According to LDA, LuPt2Al2 [P4/nmm] (+2% uniaxial strain along [110]) has a DOS within ~0.2 eV of EF of 0.500 states/eV per atom.
At the PBEsol level, SnSi3C2Ge2 [P-4m2] shows a DOS within ~0.2 eV of EF of 0.185 states/eV per atom.
At the HSE06 level, MoRuAl [P-6m2] shows a DOS within ~0.2 eV of EF of 0.420 states/eV per atom and a mean Fermi speed of 7.329 10⁵ m/s.
At the HSE06 level, LaNiO3 [R-3c] (+1.2% uniaxial strain along [1-100]) shows a DOS within ~0.2 eV of EF of 0.205 states/eV per atom, a total energy per atom referenced to zero strain of -1.073 meV atom⁻¹ and a uniaxial stress (tension positive) of 0.508 GPa.